A C atom (bonded to 1 C at 1.52 Å and 3 Si at 1.96 to 2.01 Å; 1.6 Å from the defect's centre; 1.3 Å into the 4H-SiC from the interface at the Si face (0001) of 4H-SiC) at a regular C-C bond with added F (charge +1; 0.2 Å into the 4H-SiC from the interface at the Si face (0001) of 4H-SiC) in a stack of SiO2/4H-SiC (polar faces, model 4) was studied in r2SCAN ΔSCF on HSE06 geometries (remark: atoms' shifts narrowly missed their lab check; one small model of the interface; the passivant doesn't stay bonded at the defect; a bond of the stack has broken; the named bond stays whole, and another breaks), where its C 1s core-level shift (CLS) referenced to the same atom in the defect-free cell equals 0.98 eV. La(Zr) in zircon (ZrSiO4) (net spin 2 μB at charge +1 and 1 μB at charge 0) was studied in DD-r2SCAN (remark: such values missed their lab check), where its accepting-mode phonon energy ħΩ for charge state +1, along the +1/0 configuration coordinate equals 38 meV, its E(q = 0, Req of q = +1) − E(q = 0, Req of q = 0) equals 1.40 eV, its mean number of phonons emitted (Huang–Rhys factor) on relaxing in charge state 0 from the charge +1 geometry equals 28, its accepting-mode phonon energy ħΩ for charge state 0, along the +1/0 configuration coordinate equals 44 meV and its emission bandwidth at 0 K for electron capture by a center of charge +1 equals 0.65 eV. Within binary-encounter-Bethe (BEB) theory on G0W0 levels//ωB97X-D3(BJ), gaseous Si(OMe)3(OEt) (name: ethoxytrimethoxysilane) (remark: not checked against measurements) is found to have a total cross section for ionization by electron impact at 12 eV of 0.344 Å², a total cross section for ionization by electron impact at 15 eV of 2.21 Å², a total cross section for ionization by electron impact at 20 eV of 7.17 Å², a total cross section for ionization by electron impact at 30 eV of 15.1 Å², a total cross section for ionization by electron impact at 50 eV of 22.2 Å² and a total cross section for ionization by electron impact at 70 eV of 24.2 Å². Within HSE06, Sr/Nb co-substituted Pca2₁ HfO2 (Sr on 3.12% of cation sites, Nb on 6.25% of cation sites) (stress-free, one quasi-random Hf29Nb2SrO64 cell, single domain, axis 1 the long one and 3 along the polarization as counted from fluorite) (remark: not checked against measurements) is found to have a stiffness coefficient C44 of 94 GPa, a stiffness coefficient C55 of 85 GPa and a stiffness coefficient C66 of 128 GPa. CH3CHNCH3 adsorbed on Al-terminated Ni2Al3(10-11) was studied in r2SCAN+rVV10//rev-vdW-DF2 (remark: the same calculation in rev-vdW-DF2 missed its lab check), where its adsorption energy E_ads (negative = bound) equals -2.42 eV and its E_form (ref. CH4(g), NH3(g), H2(g)) equals 1.48 eV. The (S(C) + Mg(C)) complex in C (carbon) [Fd-3m, cubic] (charge +1, spin 1/2, about C3v symmetry, nucleus: S with 3 C at 1.75 Å and 1 Mg at 2.16 Å, part of the defect, 2.52 Å from the atom with the most spin) was studied in r2SCAN on HSE06 geometries, where its ³³S NQCC equals 19.7 MHz and its local spin population from Voronoi analysis equals 0.098 electrons. solid Fe(C11H16N)2 (C11H16N has SMILES c1cc[c-](CN2CCCCC2)c1) (molecular crystal, space group P21/c, 2 formula units per primitive cell) was studied in r2SCAN-D4//rev-vdW-DF2 (remark: the same calculation in rev-vdW-DF2 missed its lab check on differences between like compounds), where its static energy of sublimation ΔE_sub, phonons and molecular vibrations excluded equals 133.6 kJ/mol, its Δ_subH at 298 K equals 129.4 kJ/mol and its DFT-D4 dispersion term in the electronic sublimation energy equals 86.9 kJ/mol. Within r2SCAN, vacancy-assisted Hf migration in V2AlC (vanadium aluminum carbide) [P63/mmc, hexagonal] (on Al's site, paired with a vacancy of Al) (remark: this method missed its lab check) is found to have an activation energy for diffusion with a frozen-in vacancy concentration of 0.99 eV.